Calculated properties

When the complex formed by C replacing O and N replacing O (CO–NO) in alpha-quartz silica (charge 0, C1 symmetry, local vibrational mode: the 2nd highest of 2, shared by the defect's C and N, in a phonon gap) is calculated with HSE06 at r2SCAN's lattice (remark: its lab check passed, but had no case like this), the harmonic wavenumber is 965 cm⁻¹.

When the band of the Si-H stretch of SiH bonded to Ge and two Si (one mode per cell) at the reacting site after the step GeH3* → GeH* + H2(g) (at two bonded surface atoms (Ge-GeH3 and Ge-H)) on otherwise H-terminated Si(110) (1.3 nm² surface cell) is calculated with rev-vdW-DF2 (remark: the product may have lower forms), the harmonic wavenumber is 2095 cm⁻¹.

When the band of the N-C stretch of CH2 bonded to C and N (mixed with the rock of CH3 bonded to N; rock of CH3 bonded to C; the 2nd highest in wavenumber of 3 such; 2 modes per cell) at the reacting site after the step Hf(NEtMe)4 → Hf(NEtMe)3* + NEtMe* on bare β-Si3N4(0001) (1.5 nm² cell) is calculated with r2SCAN+rVV10 (remark: such values missed their lab check in r2SCAN+rVV10; the product may have lower forms), the mean harmonic wavenumber weighted by IR intensity is 880 cm⁻¹ and the ω_harm (D in place of H) is 735 cm⁻¹.

When the band of the skeletal bend at N bonded to two C, Hf and Si (mixed with the skeletal bend at Si bonded to two C, N and O; one mode per cell) at the reacting site after the step O-H* + SiMe2(NMe2)2 → O-SiMe2(NMe2)* + HNMe2 on hydroxylated (-111)-oriented monoclinic HfO2 surface with 2.3 × 10¹⁴ terminal and 2.3 × 10¹⁴ bridging OH per cm² (1.3 nm² surface cell) is calculated with r2SCAN+rVV10 (remark: such values missed their lab check in r2SCAN+rVV10; the product may have lower forms), the harmonic wavenumber is 470 cm⁻¹ and the ω_harm (D in place of H) is 405 cm⁻¹.